At the HSE06 level, La_Zr-Ga_Zr in monoclinic zirconium(IV) oxide [P21/c] (remark: the host may rearrange around Ga_Zr–La_Zr(+1); a lower state of Ga_Zr–La_Zr(+1) may be missing; the host may rearrange around Ga_Zr(+2); the host may rearrange around La_Zr(+2)) shows a complex binding energy (Fermi level at the host's own trapped hole's level, > 0 is attractive) of 1.54 eV.

At the PBE0 level, Hf on Si's site next to interstitial O in β-Si3N4 [P63/m] shows a (0/2−) defect level above the top of the valence band of 2.72 eV.